First-principles data

Task: estimate the r2SCAN+rVV10 result for the reaction HfCl4 → HfCl3* + Cl* at a full inhibitor layer of (dimethylamino)trimethylsilane (bound by SiMe3(NMe2) → SiC5H14N* + ½ H2; 2.0 per nm²) on bare Cu(100) (1.01 nm² cell) (remark: the inhibitors move aside, over an unknown barrier).
Answer: Bader net atomic charge of the reacting Cu at the saddle point 0.16 e, Bader net atomic charge of the reacting Hf at the saddle point 2.25 e and Bader net atomic charge of the reacting Cl at the saddle point -0.63 e

Q: What does r2SCAN+rVV10 give for the reaction HfCl4 → HfCl3* + Cl* at a full inhibitor layer of aniline (bound by aniline + OH* → C6H6N* + H2O; 4.2 per nm²), less one molecule per cell, on Cu2O(100) with 5.6 bridging OH per nm² (a model of copper's native oxide) (1.43 nm² cell)?
A: The Bader net atomic charge of the reacting Cu at the saddle point is 0.60 e, the Bader net atomic charge of the reacting O at the saddle point is -1.26 e, the Bader net atomic charge of the reacting Hf at the saddle point is 2.48 e and the Bader net atomic charge of the reacting Cl at the saddle point is -0.64 e.